{"compound": "BaZn2(BO3)2", "space_group": "P-1", "method": "r2SCAN", "energy separation between the two highest valence bands [eV]": 0.17}
{"compound": "C15H14N2OS", "space_group": "P-1", "method": "r2SCAN+rVV10", "energy separation between the two highest valence bands [eV]": 0.06}
{"compound": "triclinic C24H40N2Si2", "space_group": "P-1, #2", "method": "r2SCAN+rVV10", "energy separation between the two highest valence bands [eV]": 0.01}
{"compound": "orthorhombic LiAg2Br2Cl", "space_group": "Cmc2_1, #36", "method": "r2SCAN+rVV10", "energy separation between the two highest valence bands [eV]": 0.00}
{"compound": "rhombohedral YWN3", "space_group": "R3c, #161", "method": "r2SCAN", "energy separation between the two highest valence bands [eV]": 0.38}
{"compound": "monoclinic Na2CdThS4", "space_group": "P2/m, #10", "method": "r2SCAN", "energy separation between the two highest valence bands [eV]": 0.34}
{"compound": "monoclinic Y2WO6", "space_group": "P2/c, #13", "method": "r2SCAN", "energy separation between the two highest valence bands [eV]": 0.00}
{"compound": "triclinic C13H23N3O3", "space_group": "P1, #1", "method": "r2SCAN+rVV10", "energy separation between the two highest valence bands [eV]": 0.03}
{"compound": "orthorhombic CsKAs2P", "space_group": "Fmmm, #69", "method": "r2SCAN+rVV10", "energy separation between the two highest valence bands [eV]": 0.62}
{"compound": "rhombohedral RbTbSeS", "space_group": "R3m, #160", "method": "r2SCAN+rVV10", "energy separation between the two highest valence bands [eV]": 0.00}
{"compound": "Rb2Re3Se6", "space_group": "C2/c", "method": "r2SCAN+rVV10", "energy separation between the two highest valence bands [eV]": 0.00}
{"compound": "tetragonal CuGa2AsSe2", "space_group": "I-4m2, #119", "method": "r2SCAN", "energy separation between the two highest valence bands [eV]": 0.00}
{"compound": "orthorhombic NaLa4AuO8", "space_group": "Cmmm, #65", "method": "r2SCAN", "energy separation between the two highest valence bands [eV]": 0.09}
{"compound": "triclinic K4ZnO3", "space_group": "P-1, #2", "method": "r2SCAN", "energy separation between the two highest valence bands [eV]": 0.00}
{"compound": "cubic ordered GaAs0.75P0.25", "space_group": "P-43m, #215", "method": "r2SCAN", "energy separation between the two highest valence bands [eV]": 0.00}
{"compound": "trigonal In3SeBr7", "space_group": "P3m1, #156", "method": "r2SCAN+rVV10", "energy separation between the two highest valence bands [eV]": 0.00}
{"compound": "monoclinic KAgHoCl5", "space_group": "C2/c, #15", "method": "r2SCAN+rVV10", "energy separation between the two highest valence bands [eV]": 0.02}
{"compound": "HfP2S6", "space_group": "P42/m", "method": "r2SCAN", "energy separation between the two highest valence bands [eV]": 0.00}
{"compound": "monoclinic Au3P11", "space_group": "Cm, #8", "method": "r2SCAN", "energy separation between the two highest valence bands [eV]": 0.43}
{"compound": "tetragonal Fr2HgPdCl6", "space_group": "I4/mmm, #139", "method": "r2SCAN+rVV10", "energy separation between the two highest valence bands [eV]": 0.41}
{"compound": "C12H13N3S", "space_group": "P-1", "method": "r2SCAN+rVV10", "energy separation between the two highest valence bands [eV]": 0.03}
{"compound": "K3NdPm2Te6", "space_group": "C2/m", "method": "r2SCAN+rVV10", "energy separation between the two highest valence bands [eV]": 0.00}
{"compound": "orthorhombic Cs2Sn2O3", "space_group": "Pnma, #62", "method": "r2SCAN+rVV10", "energy separation between the two highest valence bands [eV]": 0.00}
{"compound": "trigonal Rb2LiRhBr6", "space_group": "P-3m1, #164", "method": "r2SCAN+rVV10", "energy separation between the two highest valence bands [eV]": 0.00}